First-principles data

At the r²SCAN level, LiScHfS3 (P3m1) shows a magnetic moment per atom of 0.00 μB/atom. At the r²SCAN level, GdIrSn (P-62m) shows a G of 41 GPa and a Young's modulus E of 110 GPa. At the r²SCAN level, Cs2Hg2I5Br (P1) (spin polarization neglected) shows a volume of 50.9 Å^3/atom. At the GGA-PBE level, half-Heusler TiFeSb shows a magnetic moment per atom of 0.32 μB/atom.